[r2SCAN+SOC] Ga4ScZr (P6/mmm, no. 191): DOS near E_F (about ±0.2 eV) = 0.269 states/eV per atom